DFT results

Crystal; Case; Theory; Remark; Result
H-terminated Si(111) with one H per top-layer Si atom; "etch step H2O2(g) → OH (on its neighbour Si) + OH (on the site's own Si), with the surface's Si-Si (the named bond) parted, which frees SiF3(OH) (the first reaction of H2O2 near the Si-Si back bond of (*Si)SiF3; once the site has reacted with 2 HF), cell area 1.15 nm²"; rev-vdW-DF2//r2SCAN+rVV10; "r2SCAN+rVV10 missed its lab check on barriers; another bond may react more easily"; "intrinsic barrier from the adsorbed state 0.62 eV; ETS − E_separated reactants 0.37 eV; reverse activation barrier, Ea,rev 5.69 eV; maximum energy climb along the reaction path, from any state to a later one 0.62 eV"
amorphous SiO2 surface with an F coverage of 4.1 nm⁻²; ligand transfer F* + SiCl4 → Cl* + SiFCl3, which hands Cl to a top Si atom (originally bonded to 3 O and 1 F), cell area 1.45 nm²; RPBE//r2SCAN+rVV10; "r2SCAN+rVV10 missed its lab check on barriers; one patch of a glass that a learned potential made"; "intrinsic barrier from the adsorbed state 2.03 eV; ETS − E_separated reactants 2.43 eV; ETS − E_products(ads) 0.72 eV; overall activation barrier including product desorption (maximum energy increase from any state to a subsequent one) 2.43 eV"